DFT results

With DFT (r2SCAN), we obtain for tetragonal Ca5Cu8O16Y3 [P4/mmm] an energy width ΔE of the transparent range above the lowest plasmon resonance of 0.17 eV, a bandwidth of hyperbolic dispersion of 1.54 eV, a C* of 5, a lightness index L* of 42, an a* of 3 and a CIELAB yellow-blue coordinate b* of -4. With DFT (r2SCAN), we obtain for a (001) slab of tetragonal CCaNi [P42/mmc] a WF of 1.54 eV. With DFT (r2SCAN), we obtain for orthorhombic Ba4Bi3O11 [Amm2] an a-axis plasma frequency of 0.30 eV, a plasma frequency ωp along b of 1.57 eV and a plasma energy along the c direction of 1.60 eV. With DFT (r2SCAN), we obtain for a (201) slab of orthorhombic AlCaIr [Pnma] an E_surf of 1.19 J m⁻².